Calculated properties

Calculations on LaCrCl2F4 in I4/mmm with PBEsol+U (remark: doubtful) yield a hole mass (harmonic mean over directions) of 3.637 m_e. With DFT (PBEsol), we obtain for Sc2CrH6 (scandium chromium hydride) in Fm-3m a hole mass (harmonic mean over directions) of 3.250 m_e, a shear modulus (Hill average) of 80.38 GPa, a Young's modulus (Hill average) of 194.6 GPa, an elastic constant C11 of 265.2 GPa and an elastic constant C12 of 35.40 GPa. Calculations on CdSbO2F in P21/m with PBEsol+D3(BJ) yield a hole mass (harmonic mean over directions) of 0.815 m_e. With OFR2, we obtain for LaAlGeO5 in C2/c a hole mass (harmonic mean over directions) of 2.596 m_e. With SCAN+rVV10, we obtain for KMgSbCl6 in P312 (remark: doubtful) a hole mass (harmonic mean over directions) of 9.256 m_e. Calculations on Ga4Al2As5P in C222 with DFT (PBEsol) yield a hole mass (harmonic mean over directions) of 0.150 m_e, a shear modulus (Hill average) of 43.19 GPa, a Young's modulus (Hill average) of 108.1 GPa, a highest zone-centre vibration of the computed cell of 380.5 cm⁻¹, an energy of mixing from Ga2AlP3 and Ga2AlAs3 in the I-4m2 structure of 6.170 meV/atom and a Poisson's ratio (Hill average) of 0.252. Calculations on a nanosheet of ZrPtSSe3 in Cm (layer number N = 1) with MS-PBEl (remark: doubtful) yield a hole mass (harmonic mean over directions) of 0.488 m_e. Calculations on YGaSc4Al4N10 in C2 with DFT (PBEsol) yield a hole mass (harmonic mean over directions) of 0.488 m_e and an energy of mixing from YSc2Al2N5 and GaSc2Al2N5 in the C2/m structure of -1.781 meV/atom. With DFT (r2SCAN), we obtain for Mg2Cd2HgS5 (magnesium cadmium mercury sulfide) in Cm a hole mass (harmonic mean over directions) of 0.532 m_e. Calculations on YZnSbO in P4/nmm with DFT (r2SCAN) yield a hole mass (harmonic mean over directions) of 0.311 m_e. Calculations on CsAsH2 in Cm with DFT (r2SCAN) yield a hole mass (harmonic mean over directions) of 1.843 m_e. With r2SCAN+D3(BJ), we obtain for GaSF in Pnnm a hole mass (harmonic mean over directions) of 1.103 m_e. With HLE17, we obtain for GaAl4PAs4 in Imm2 a hole mass (harmonic mean over directions) of 0.281 m_e. Calculations on HfSnPtS6 (hafnium tin platinum sulfide) in P312 with DFT-LDA (remark: doubtful) yield a hole mass (harmonic mean over directions) of 1.056 m_e. With DFT (PBEsol), we obtain for Sn2TeSeO10 in C2 (remark: doubtful) a hole mass (harmonic mean over directions) of 2.538 m_e. Calculations on Zn3CdSSe2Te in Pm with PBEsol+D3(BJ) yield a hole mass (harmonic mean over directions) of 0.183 m_e.